Calculated properties

[r²SCAN+D3(BJ)] CsRbK2OI2 (space group #107): average volume per atom = 37.7 Å^3/atom
[DFT (r2SCAN)] TaRhPt2 (space group P4/mmm): average volume per atom = 15.3 Å^3/atom
[r²SCAN+rVV10] LaFBr2 (space group #194), [11-20] axis strained uniaxially by +1.5%: average volume per atom = 26.9 Å^3/atom
[BEEF-vdW] Sr3InO (space group #221), under biaxial strain of +1% in the (001) plane: average volume per atom = 29.3 Å^3/atom
[PET-OMAD-S (machine-learned potential)] LiZrRuP (space group #216): average volume per atom = 13.9 Å^3/atom
[DFT (PBEsol)] La2SnN (space group R-3m): average volume per atom = 24.4 Å^3/atom
[DFT (PBEsol)] GaIn3As4 (space group #10), 3 GPa: average volume per atom = 21.1 Å^3/atom
[r²SCAN+D3(BJ)-ATM] HfTiSi2S8 (space group #119): average volume per atom = 19.9 Å^3/atom
[r²SCAN+D4] Cu3CdZn2Te6 (space group P3m1): average volume per atom = 27.3 Å^3/atom
[r²SCAN+D3(BJ)] Ga3Al2P3Sb2 (space group #44), under biaxial strain of -2% in the (001) plane: average volume per atom = 22.6 Å^3/atom
[DFT (PBEsol)] Ca2Mg2SnGe (space group #74): average volume per atom = 25.1 Å^3/atom
[DFT-LDA] BaCu2In (space group #166): average volume per atom = 23.4 Å^3/atom